First-principles data

With DFT (r2SCAN), we obtain for wurtzite GaN co-doped with Mg (16.7% of cation sites) and Hf (16.7% of cation sites) ((0001) film, εxx = εyy = -2%, single SQS cell (Ga32Mg8Hf8N48), single ferroelectric domain) (remark: the same calculation in r2SCAN+rVV10 missed its lab check) a piezoelectric constant d33,f of a clamped film (along its normal) of 3.28 pm/V. Calculations on a Ga atom (with a share of the trapped electrons; neighbours O at 1.84, 1.90 and 2.01 Å; nearest metal Zn at 2.54 Å; 1.53 Å from the defect) at an O vacancy (charge 0; the missing O was bonded to 1 In, 1 Ga and 1 Zn; nearest metals Ga at 1.5 Å, Zn at 1.6 Å, In at 2.1 Å, In at 3.2 Å and In at 3.4 Å) in amorphous In-Ga-Zn-O (In:Ga:Zn = 4:2:3) with r2SCAN ΔSCF (remark: not checked against measurements; a learned potential made the glass) yield a core-level Ga 2p binding-energy shift (relative to its element's mean in the defect-free film) of -0.21 eV. Calculations on the gas-phase dissociative electron attachment e⁻ + MnMe(CO)3 → Mn(CO)3⁻ + CH3 with B2GP-PLYP-D3(BJ)//ωB97X-D3(BJ) (remark: not checked against measurements; the double hybrid and the other functionals disagree; a ground state's spin is unsure) yield a thermochemical threshold energy at 0 K of 2.35 eV. With ωB97X-D3(BJ), we obtain for the gas-phase silylation WF6 + SiHCl3 → W(SiCl3)F5 + HF a W-Si distance (new bond in the first product) of 2.57 Å, a W-Si Mayer bond order (new bond in the first product) of 0.87, a Hirshfeld charge on the W in the first product of 0.82 e, a H-F distance (new bond in the second product) of 0.93 Å and a H-F Mayer bond order (new bond in the second product) of 0.97. With PBEsol ΔSCF on HSE06 geometries, we obtain for an added F atom (bonded to 1 C at 1.43 Å; 0.7 Å into the amorphous SiO2 from the interface at the C face (000-1) of 4H-SiC) at a C dangling bond (backed by three Si) with added F (charge 0; at the interface at the C face (000-1) of 4H-SiC) in a stack of SiO2 on the polar faces of 4H-SiC (model 3) (remark: atoms' shifts narrowly missed their lab check; one small model of the interface) a core-level F 1s binding energy (from the valence band maximum of 4H-SiC, calibrated to one measured line) of 684.75 eV. With hybrid DFT (HSE06), we obtain for the N_O defect in melt-quenched amorphous InGaZnO4 (quench rate: 270 K/ps) (mean over 4 sites with 2 In + 1 Ga + 1 Zn around the defect's anion, Fermi level at the conduction band minimum, against ½N2 and ½O2) (remark: a learned potential made the glass; not checked against measurements, and a related check on crystals missed) a formation energy (charge -1) of 3.93 eV. With DFT (r2SCAN), we obtain for fluorine interstitial (F_i) in a-In-Ga-Zn-O with In:Ga:Zn = 5:1:3 (total charge -1, fluoride configuration, first shell of F: 3 In at 2.23, 2.27 and 2.32 Å) (remark: a learned potential made the glass) a highest harmonic wavenumber of the defect's atoms, with the host held of 347 cm-1 and a Bader charge of that F of -0.80 e. With ωB97M-V//ωB97X-D3(BJ), we obtain for the gas-phase dissociation Ga(vinyl)⁺ → Ga⁺ + C2H3 (remark: not checked against measurements) a dissociation energy at 0 K of 1.06 eV. With r2SCAN ΔSCF on r2SCAN+rVV10 geometries, we obtain for an F atom (bonded to Ti of the surface; one of 2 alike) of reacted MoF6 (split into F4Mo (on Si and Ti) and 2 × F (on Ti)) on clean C54-TiSi2(001) (coverage 0.64 × 10¹⁴ cm⁻²) (remark: not checked against measurements; the thin slab distorts; the surface is metastable, as it has a lower form; other products may be lower) a core-level F 1s binding-energy shift (relative to F bonded to Mo in gaseous MoF6, after adding the adsorbate-free surface's work function) of -5.78 eV, an initial-state part of the F 1s shift (relative to F bonded to Mo in gaseous MoF6, after adding the adsorbate-free surface's work function) of -3.19 eV and a final-state (screening) part of the F 1s shift (relative to F bonded to Mo in gaseous MoF6, after adding the adsorbate-free surface's work function) of -2.59 eV. With r2SCAN+rVV10, we obtain for the reaction O-H* + SiMe2(NMe2)2 → O-SiMe2(NMe2)* + HNMe2 (SiMe2(NMe2)2 = bis(dimethylamino)dimethylsilane) on amorphous HfO2 with 6.7 OH per nm² (1.19 nm² cell) (remark: not checked against measurements; one patch of a glass that a learned potential made) a reaction energy (from the separated reactants to the adsorbed products) of -1.39 eV. With rev-vdW-DF2, we obtain for the reaction 2 MoOF4(g) + 3 HCHO(g) → Mo(s) + MoO2F2(g) + 3 CO(g) + 6 HF(g) (remark: this method missed its lab check, putting depositions too far uphill) an electronic reaction energy of 3.32 eV, a reaction free energy with each gas at 1 bar (200 °C) of -0.14 eV, a reaction free energy with each gas at 1 bar (300 °C) of -0.83 eV and a reaction free energy with each gas at 1 bar (400 °C) of -1.52 eV. With r2SCAN ΔSCF on r2SCAN+rVV10 geometries, we obtain for a Zn atom (bonded to 2 C, and to O of the surface) of intact adsorbed ZnEt2 on bare MgO (100) substrate (coverage 0.71 × 10¹⁴ cm⁻²) (remark: not checked against measurements) a core-level Zn 2p3/2 binding-energy shift (relative to Zn bonded to 2 C in gaseous ZnEt2) of -2.20 eV, an initial-state part of the Zn 2p3/2 shift (relative to Zn bonded to 2 C in gaseous ZnEt2) of -1.05 eV and a final-state (screening) part of the Zn 2p3/2 shift (relative to Zn bonded to 2 C in gaseous ZnEt2) of -1.15 eV. Calculations on an O atom (bonded to 1 In, 1 Ga and 2 Zn; 3.08 Å from the defect) at an O vacancy holding one H (charge -1; as H on metal; the missing O was bonded to 1 In and 3 Zn; nearest metals Zn at 1.6 Å, Zn at 1.8 Å, In at 2.0 Å, Zn at 2.2 Å and Zn at 3.1 Å) in amorphous In-Ga-Zn-O (In:Ga:Zn = 5:1:6) with DFT (r2SCAN) (remark: such values missed their lab check; a learned potential made the glass; it may ionize in a larger cell; metals trap two of the electrons, and in HSE06 such forms are almost never as stable as charge +1) yield a quadrupole coupling C_Q of ¹⁷O of -3.80 MHz and a field-gradient asymmetry η of 0.05. With transition-state theory on HSE06-D3(BJ)//r2SCAN+rVV10, we obtain for HfCl4 adsorbed on a full inhibitor layer of butanoic acid (bound by nPrCOOH + NH2* → C4H7O2* + NH3; 4.3 per nm²), less one molecule per cell, on non-crystalline Si3N4 with 4.3 surface NH2 and 4.3 surface NH per square nanometer (supercell area 1.16 nm², p_gas = 10 Pa) (remark: not checked against measurements; one patch of a glass that a learned potential made; the slab has a lower form; with estimated vibrations) a log10 of the equilibrium fractional coverage by the intact molecule, ignoring reactions (250 °C) of 0.0. Calculations on the gas-phase reaction RhF2 → RhF + F with a collision-limit estimate on r2SCAN-D4//PBE0-D3(BJ) (remark: not checked against measurements; spin-orbit coupling is treated only roughly; the program warned about an electronic state) yield a log10 of an upper bound on the high-pressure rate constant in s⁻¹ (200 °C) of -33.1, a log10 of an upper bound on the high-pressure rate constant in s⁻¹ (300 °C) of -24.4 and a log10 of an upper bound on the high-pressure rate constant in s⁻¹ (400 °C) of -18.3. With CCSD(T)//ωB97X-D3(BJ), we obtain for the electron-induced dipolar dissociation of gaseous AsFCl into F⁻ and AsCl⁺ (remark: not checked against measurements) a thermochemical threshold energy at 0 K of 9.94 eV. With ωB97M-V//ωB97X-D3(BJ), we obtain for gaseous GeOF⁻ (anion of: fluorooxogermanium) a ground-state spin multiplicity of 1. With ωB97X-D3(BJ), we obtain for gaseous Ga(SiH3)3 (name: tris(silyl)gallium) a Hirshfeld charge on the Ga atom of 0.24 e and a Hirshfeld charge on each silyl ligand of -0.08 e. Calculations on a Zr atom (bonded to 6 O at 2.04 to 2.36 Å; 2.1 Å from the defect's centre; 6.3 Å into the orthorhombic Hf0.5Zr0.5O2 from the interface) at an O vacancy (charge 0; 5.7 Å into the orthorhombic Hf0.5Zr0.5O2 from the interface) in a stack of amorphous SiO2 with an orthorhombic Hf0.5Zr0.5O2(100) overlayer with PBEsol ΔSCF on HSE06 geometries (remark: atoms' shifts narrowly missed their lab check; one small model of the interface; the alloy is an ordered stand-in) yield a core-level Zr 3d binding-energy shift (relative to the same atom without the defect) of -0.81 eV, an initial-state part of the Zr 3d shift (relative to the same atom without the defect) of -0.25 eV and a final-state (screening) part of the Zr 3d shift (relative to the same atom without the defect) of -0.56 eV. With rev-vdW-DF2, we obtain for SiH3(NMe2) adsorbed on bare Ti(0001) (coverage 0.84 per nm², reacted: split into SiC2H6N (on Ti) and 3 × H (on Ti), 3 Si-H bonds opened) (remark: the program warned about an electronic state) a shortest bond from adsorbate Si to surface Ti of 2.51 Å. With transition-state theory on optB88-vdW//r2SCAN+rVV10, we obtain for the reaction C3H9OSi* + H2 → C3H10OSi + H* at a full inhibitor layer of (dimethylamino)trimethylsilane (bound by SiMe3(NMe2) + H* → SiC3H9* + C2H7N; 2.7 per nm²) on amorphous MoO3 surface bearing 4.1 OH groups per square nanometer, a model of the native oxide on Mo metal (supercell area 1.46 nm², p_gas = 10 Pa) (remark: r2SCAN+rVV10 missed its lab check on layers' densities and losses; a higher saddle may lie on the way; one patch of a glass that a learned potential made; the loss may only thin the layer) a log10 of the net rate per site in s⁻¹, ignoring competing reactions (150 °C) of -13.2, a log10 of the net rate per site in s⁻¹, ignoring competing reactions (250 °C) of -10.2, a log10 of the net rate per site in s⁻¹, ignoring competing reactions (350 °C) of -8.2 and a log10 of the net rate per site in s⁻¹, ignoring competing reactions (450 °C) of -6.7. Calculations on the reaction O-H* + SiPh(OMe)3 → O-SiPh(OMe)2* + MeOH (SiPh(OMe)3 = trimethoxy(phenyl)silane) on methylated amorphous SiO2 with 2.8 Si-CH3/nm² and 1.4 OH/nm² (model of SiOCH) (supercell area 1.45 nm², p_gas = 10 Pa) with transition-state theory on HSE06-D3(BJ)//r2SCAN+rVV10 (remark: not checked against measurements; one patch of a glass that a learned potential made; the slab may have a lower form) yield a Arrhenius activation energy of desorption of the gaseous product (250 °C) of 0.32 eV and a log10 of the rate constant of desorption of the gaseous product in s⁻¹ (250 °C) of 12.3. With rev-vdW-DF2, we obtain for the surface reaction CH3OH(ads) + O(ads) → CH3O(ads) + OH(ads) on W(110) (remark: not checked against measurements) a reaction energy (each species adsorbed separately) of -0.19 eV. With scalar-relativistic r2SCAN, we obtain for an isolated pair of neutral Sc and Hf atoms (lowest electronic state found) a highest occupied orbital energy (0.3 Å apart) of -5.65 eV, a highest occupied orbital energy (0.35 Å apart) of -5.51 eV, a highest occupied orbital energy (0.4 Å apart) of -5.11 eV, a highest occupied orbital energy (0.45 Å apart) of -5.07 eV, a highest occupied orbital energy (0.5 Å apart) of -5.09 eV and a highest occupied orbital energy (0.6 Å apart) of -5.11 eV.